Computed values

Cs2Ni3S4 (110) (Fmmm, orthorhombic) (film 5.0 angstroms in thickness) was studied in r2SCAN, where its specific surface energy equals 0.68 J/m². A (11-20) surface slab of PtAu3 (~7 Å thick ({110} of the parent cubic lattice)) was studied in r2SCAN (remark: doubtful), where its average DOS within approximately ±0.2 eV of the Fermi level equals 0.457 states/eV per atom.